Q: What does LDA give for Ga₃Al₅In₄P₆As₆ (#1) (remark: doubtful: it includes the strain energy of another functional's geometry)?
A: The energy of mixing from In2Ga4P3As3 and In2Al4P3As3 in the P1 structure is 2.202 meV/atom.